Calculated properties

SG4 run on hexagonal Zr₂Ag₂GaAl in P6̄m2 finished: cell volume per atom = 18.0 Å³/atom